First-principles data

| formula | space group | system | theory | formation energy [eV per atom] |
|---|---|---|---|---|
| Ir₄GeSb₃ | P2₁/m, monoclinic | - | r2SCAN meta-GGA | -0.24 |
| NaCuIn2S4 | I-42m | - | DFT (PBEsol) | -0.65 |
| BiCuOS | P4/nmm | - | rev-vdW-DF2 | -0.77 |
| Sr₈Zr₆TaMoO₂₄ | P1̄, triclinic | - | r2SCAN meta-GGA | -3.44 |
| CaTi2O4 | Cmcm | - | r2SCAN+U | -3.28 |
| TaCoB₃ | Cmcm, orthorhombic | - | r2SCAN meta-GGA | -0.55 |
| Zn₃Ti₂GeN₆ | Cm, monoclinic | - | r2SCAN meta-GGA | -0.78 |
| BaSrCaH₄Br₂ | P4/nmm, tetragonal | - | r2SCAN meta-GGA | -1.26 |
| LaPd₂Sb₂ | P4/nmm, tetragonal | - | r2SCAN meta-GGA | -0.95 |
| CdZn4S5 | I-4 | - | r2SCAN+rVV10 | -0.93 |
| CsTa₂₈Nb₁₆Bi₈ | Amm2, orthorhombic | - | r2SCAN meta-GGA | -0.03 |
| CaCdIn(OH)S₃ | R3̄m, rhombohedral | - | HSEsol | -1.27 |
| ScTaMnFeSi2 | Pmc21 | - | r2SCAN meta-GGA | -0.58 |
| Li3MgBeAl7Sb4Te8 | P1 | - | r2SCAN+rVV10 | -0.59 |
| FeOs | P4/mmm, tetragonal | no spin | r2SCAN meta-GGA | 0.45 |
| Zn₃Ga₃O₈ | R3̄m, rhombohedral | - | r2SCAN meta-GGA | -1.80 |